G₀W₀@r²SCAN + r²SCAN+rVV10 relaxation energies predicts that In on W's site in 2H-WS2 (P63/mmc) (remark: a doubtful quasiparticle; not converged with the cell's size; not checked against measurements) has an acceptor ionization energy (0/1−) of 0.50 eV.
rev-vdW-DF2 predicts that Mo(CH3NCH2)(N(CH3)2)3 adsorbed on Si-terminated Mo5Si3(110) (remark: this method missed its lab check) has a formation energy relative to Mo(s), CH₄(g), NH₃(g) and H₂(g) of 6.77 eV.
ωB97M-V//ωB97X-D3(BJ) predicts that gas-phase negative ion formation via e⁻ + MoHF₄ → MoF₄ + H⁻ (remark: not checked against measurements) has a minimum energy thermochemically required for the reaction at 0 K of 0.97 eV.
HSE06 on r²SCAN+rVV10 geometries predicts that Pca2₁ ZrO₂ with 6.25% Y on cation sites, compensated by vacancies on 1.56% of O sites ((111)-oriented film at +1% epitaxial strain, biaxial, one Zr₃₀Y₂O₆₃ special quasirandom structure, uniform switching through the Pbcm phase, oxygen ions passing through the cation planes) (remark: not checked against measurements) has a transition-state energy for polarization switching, relative to the initial polar state of 170.2 meV per formula unit.
transition-state theory on rev-vdW-DF2//r²SCAN+rVV10 predicts that the reaction [C6H5N]H* + Ru(dmpd)2 → [C6H5N]Ru(dmpd)* + Hdmpd (Ru(dmpd)2 = bis(2,4-dimethylpentadienyl)ruthenium) at a full inhibitor layer of aniline (bound by aniline → C6H6N* + ½ H2; 1.9 per nm²) on Ru(0001) (clean surface) (A = 1.57 nm², P = 10 Pa) (remark: not checked against measurements; a spectator ligand has slipped on or left its metal; with estimated vibrations) has a log10[k(250 °C)/s⁻¹] for the adsorbed precursor state reacting of -7.4.
r²SCAN with semicore states predicts that an O atom (bonded to 1 In, 1 Ga and 1 Zn at 1.80 to 2.13 Å) in a-In–Ga–Zn–O with cation ratio In:Ga:Zn = 4:1:1 (quenched, defect-free, sample ID 1) (remark: such values missed their lab check; a learned potential made the glass) has an oxygen-17 quadrupolar coupling C_Q of 4.67 MHz.
DFT (LDA) gives perovskite-phase SrTiO₃ with Ce occupying 1 of the Ti sites in 4 formula units (stress-free, space group P1, pseudocubic axes a ≤ b ≤ c) (remark: not checked against measurements) a unit-cell edge length a of 3.927 angstrom, a unit-cell dimension b of 3.927 angstrom, a unit-cell edge length c of 4.055 angstrom, a V/Z of 62.53 Å³, an average bond angle at the anions bridging octahedra of 159.9 ° and a maximum angular distortion of the unit cell from 90° of 0.3 °.
r²SCAN+rVV10 predicts that one Cl2 molecule in SiO₂ in a low-density amorphous state (diffusion bottleneck of a single cell, in an Si9O9 ring, centered 2.82 Å from the closest atom of the guest-free glass, closest contact d(Cl–O) = 2.96 Å) (remark: the glass is a bond-switching model) has a hop distance over the barrier of 2.4 angstrom, a largest net host-atom displacement for the hop across the barrier of 0.1 angstrom, a single-hop migration barrier from the shallower site (coarser settings) of 0.12 eV and a single-hop migration barrier from the deeper site (coarser settings) of 0.23 eV.
a mean-field microkinetic model on r²SCAN+rVV10//rev-vdW-DF2 (worse than guessing on published processes) predicts that thermal ALD of Mo3Si on Si-terminated Mo3Si(110) from MoO2Br2, then Si2Cl6, then H2 (doses: 10 Pa for 2 s then 100 Pa for 10 s then 100 Pa for 10 s, with 5 s purges) (remark: this model missed its lab check; saturation is unsure, as dense layers rebuild the surface; self-limited growth, off the film's composition, with solid SiO2 favoured; the amount may depend on the film's assumed reach) has a net growth per cycle (GPC) of Mo at 400 °C of 2.2 atoms/nm² and a net growth per cycle (GPC) of Si at 400 °C of 1.5 atoms/nm².
ωB97M-V//ωB97X-D3(BJ) predicts that the TaBr₄ + CH₃Br abstraction channel of the gas-phase TaBr₅ + CH₃ reaction (remark: this method missed its lab check on transition metals' reaction enthalpies; strong spin-orbit coupling is left out) has a ΔHr(T = 298 K) of -40.5 kJ/mol, a ΔG_rxn (100 °C, 1 bar) of -48.2 kJ/mol, a ΔG_rxn (200 °C, 1 bar) of -49.6 kJ/mol, a ΔG_rxn (300 °C, 1 bar) of -50.6 kJ/mol and a ΔG_rxn (400 °C, 1 bar) of -51.5 kJ/mol.
HSE06 (relaxed in HSE06) gives F on O's site in amorphous In-Ga-Zn oxide (In:Ga:Zn = 2:2:1) (at an O site originally bonded to In at 2.12 Å, Zn at 2.13 Å, In at 2.19 Å, In at 2.25 Å, Fermi level at the conduction band minimum, against ½F2 and ½O2) (remark: a learned potential made the glass; not checked against measurements; one site in one model) an energy of formation for charge state +1 of -1.46 eV.
r²SCAN+rVV10 predicts that adsorbed Ti cluster of size n = 5 on Cu(100) (lowest-energy 3D or upright configuration) has a minimum Ti-Ti interatomic distance in the cluster of 2.56 angstrom, a d_min(Cu_surf) of 2.53 angstrom, a Bader charge transfer from the cluster to the support (positive when the cluster loses electrons) of 2.61 e, a Hirshfeld-partitioned net spin moment on the supported cluster of 5.5 μ_B and an E_adh (vs. isolated cluster at its as-adsorbed geometry, positive if bound) of 10.66 eV.
optB88-vdW//r²SCAN+rVV10 predicts that the reaction [C4H7O]* + Mo(PhEt)2 → [C4H7O]Mo(PhEt)* + PhEt (Mo(PhEt)2 = bis(ethylbenzene)molybdenum) at a full inhibitor layer of butanal (bound by butanal → C4H7O* + ½ H2; 4.0 per nm²), less one molecule per cell, on W(110) (clean surface) (1.48 nm² supercell) (remark: not checked against measurements) has a net reaction energy with reactants and products at infinite separation of -1.03 eV.
LAK on r²SCAN geometries predicts that SiGe (F-43m) with Sb on 3.7% of the Ge sites (8.7×10²⁰ cm⁻³) (ordered alloy, periodic array of neutral dopants, at the undoped r2SCAN lattice, no spin-orbit coupling) (remark: the same calculation in HSE06 missed its lab check) has a rigid-band electron optical effective mass of the undoped host at equal carrier density of 0.385 m_e and an unscreened Drude plasma frequency of the pure host with equivalent rigid-band electron doping of 1.76 eV.
r²SCAN with HSE06 band edges predicts that the Li_Si defect in silicon-I has an E(1+/0) - E_VBM of 0.27 eV, a donor ionization energy (1+/0) of 0.87 eV, an acceptor ionization energy (0/1−) of 0.71 eV and an E_CBM - E(0/1−) of 0.43 eV. Experiment gives Si (Fd-3m) a defect level below the conduction band of 0.033 eV (for Li, shallow donor). Experiment gives Si (diamond, Fd-3m) a defect level below the conduction band of 0.033 eV (for Li, donor).
DFT-r2SCAN predicts that Hg substituting for Al at the Σ7 (321)[-111] symmetric tilt grain boundary in fcc Al (one Hg atom per 0.30 nm² of boundary, pulled along its normal at 0 K with the lateral lattice held, 52-site bicrystal 4.9 Å across at its narrowest with boundaries 14 Å apart) (remark: not checked against measurements; a rearranged structure's, as its atoms slid first; usually a few % past an instability) has a theoretical strength σth (maximum normal stress in tension) of 7.3 GPa.